With r2SCAN+rVV10, we obtain for tetrakis(dimethylamido)hafnium adsorbed on a full inhibitor layer of HCOOH (bound by HCOOH → CHO2* + ½ H2; 6.7 per nm²), less one molecule per cell, on bare Cu(111) (1.48 nm² cell) (remark: the inhibitors move aside, over an unknown barrier) a shortest hafnium–oxygen distance, from the molecule to an inhibitor of 2.19 Å, a vertical distance of the precursor's Hf above the undisturbed layer's highest heavy atom of 2.5 Å and a net QTAIM (Bader) charge of the adsorbed species of 0.78 e.
With r2SCAN+rVV10, we obtain for tetrakis(dimethylamido)hafnium adsorbed on a full inhibitor layer of acetylacetone (enol) (bound by Hacac + NH2* → C5H7O2* + NH3; 3.4 per nm²), less one molecule per cell, on a-Si3N4 surface bearing 4.3 NH2 groups and 4.3 NH groups per nm² (simulation cell cross-section 1.16 nm²) (remark: one patch of a glass that a learned potential made; the slab has a lower form) a shortest hafnium–oxygen distance, from the molecule to an inhibitor of 2.34 Å, a vertical distance of the precursor's Hf above the undisturbed layer's highest heavy atom of 2.4 Å and a net QTAIM (Bader) charge of the adsorbed species of 0.01 e.